| Formula | Symmetry | Method | Remark | Mean bond length between the Pd site and its 12 nearest neighbours [Å] |
|---|---|---|---|---|
| MnFe₂PtPd₂ | P2/m | PBEsol | not the ground state | 2.672 |